Calculated properties

crystal  symmetry  system  experiment  functional  theoretical E_g [eV]
YIrIn  C2/m  -  -  GGA-PBEsol  0.0
Co2Pb5  R-3m  lattice fixed to that of Pt2Pb5  -  GGA-PBEsol  0.0
ZrMo7  P4/mmm  -  -  LDA  0.0
YNiSe3  Pnma  -  -  HSE  0.0
Mn2ReAl5  Amm2  -  -  AM05  0.0
Ga4AlN2As3  R3m  -1% biaxial strain in the (0001) plane  -  r²SCAN  0.0
HfZrGe2O8  C2/m  -  -  HSEsol  3.1
Ba2MnN3  P-1  -  -  HSE  1.3
Hf3Zr3FeSb2  P-62m  -  -  HSE  0.0
Ag3TlGa2Se6  I-4  -  -  HSEsol  0.8
CsCl-type VRu  -  +2.4% [111] uniaxial strain, lateral dimensions fixed  unstrained VRu (CsCl type, Pm-3m): band gap 0 eV (a metal, no gap)  HSE  0.0
CsInVCl6  P312  ↑↑↓↓ spin order  -  GGA-PBEsol  0.5
VCu2  Immm  -  -  GGA-PBEsol  0.0
La2RhAl4Ge2  I4/mmm  -  -  r2SCAN+D3(BJ)+SOC  0.0
MgBeZn2Te4  P3m1  -  -  r2SCAN0  3.6
CdSnMg2O4  Pmm2  -  -  r²SCAN  0.2